Computed values

Q: What does r²SCAN give for MgAl2Se4 [No. 111]?
A: The electron effective mass m* is 0.23 m₀.

Q: What does r2SCAN+D3(BJ)-ATM give for Li2RaGeSe4 [No. 121]?
A: The electron effective mass m* is 0.42 m₀.

Q: What does optB88-vdW give for Y2LuAlS6 [No. 146]?
A: The electron effective mass m* is 1.05 m₀.

Task: estimate the r²SCAN result for CaSb2SnO6 [R3].
Answer: electron effective mass m* 0.65 m₀

Q: What does HLE16 give for AuAlSe2 [P42/m]?
A: The electron effective mass m* is 0.85 m₀.

Task: estimate the optB88-vdW result for LiMgTlF4 [No. 107].
Answer: electron effective mass m* 0.59 m₀

Q: What does LDA give for K2Li2PtO4 [No. 12] (remark: doubtful)?
A: The electron effective mass m* is 4.78 m₀.

Q: What does PBEsol give for CaB2O4 [No. 66]?
A: The electron effective mass m* is 1.15 m₀.

Task: estimate the PBEsol result for SrLaPSe [No. 160].
Answer: electron effective mass m* 0.35 m₀

Q: What does optPBE-vdW give for Bi2TaNbO8 [P2] (remark: doubtful)?
A: The electron effective mass m* is 1.58 m₀.

Q: What does r²SCAN give for CsLiTe [No. 187]?
A: The electron effective mass m* is 0.32 m₀.

Q: What does r²SCAN give for CsRbSn2O3 [No. 166]?
A: The electron effective mass m* is 0.33 m₀.

Q: What does PBEsol give for ordered In0.8Al0.2P0.4As0.6 [No. 160] (remark: doubtful: the gap is so narrow that the bands may be inverted)?
A: The electron effective mass m* is 0.03 m₀.

Q: What does r2SCAN+SOC give for Au2ZnSiS2Te2 [No. 5]?
A: The electron effective mass m* is 0.25 m₀.

Q: What does r²SCAN give for RbSc2Br7 [No. 65]?
A: The electron effective mass m* is 1.16 m₀.

Task: estimate the r²SCAN result for ordered Cd0.25Hg0.25Zn0.5S [No. 82].
Answer: electron effective mass m* 0.15 m₀

Q: What does PBEsol+D3 give for Cs2SiCl5I [No. 107]?
A: The electron effective mass m* is 0.56 m₀.

Q: What does HLE16 give for MgGeO3 [No. 51]?
A: The electron effective mass m* is 0.46 m₀.

Task: estimate the PBEsol result for Cu2ScGaS4 [I-4].
Answer: electron effective mass m* 0.78 m₀

Q: What does MS-B86bl give for Cu3VSe3Te [R3m]?
A: The electron effective mass m* is 1.66 m₀.

Task: estimate the HSE06 result for Rb2CuBr3Cl [No. 38] (remark: not the ground state; doubtful).
Answer: electron effective mass m* 1.41 m₀

Q: What does HISS give for PtZnGe4N4 [P42/mcm]?
A: The electron effective mass m* is 1.44 m₀.

Task: estimate the r2SCAN+rVV10 result for Hg3TeS2 [No. 5].
Answer: electron effective mass m* 0.52 m₀

Q: What does r²SCAN give for YLuTa2O8 [No. 5] (remark: doubtful)?
A: The electron effective mass m* is 1.42 m₀.

Q: What does r²SCAN give for AgBa2ReO6 [No. 225] (remark: doubtful: two programs disagree under PBEsol)?
A: The electron effective mass m* is 3.80 m₀.

Task: estimate the r2SCAN+rVV10 result for CuInGa4Te8 [No. 111] (remark: doubtful).
Answer: electron effective mass m* 0.23 m₀

Q: What does r2SCAN+D3(BJ) give for GaBr2I [No. 2]?
A: The electron effective mass m* is 1.06 m₀.

Task: estimate the LDA result for Al4N3P [No. 8].
Answer: electron effective mass m* 0.29 m₀

Task: estimate the LDA result for ordered CuAlTeSe0.5S0.5 [No. 1].
Answer: electron effective mass m* 0.13 m₀

Q: What does optB88-vdW give for SnZn4Se5 [No. 119] (remark: doubtful)?
A: The electron effective mass m* is 0.39 m₀.

Q: What does PBEsol give for BeZnSn2As4 [I-4]?
A: The electron effective mass m* is 0.04 m₀.

Q: What does HLE16 give for Pb3CdSeTe3 [No. 38] (remark: doubtful)?
A: The electron effective mass m* is 0.34 m₀.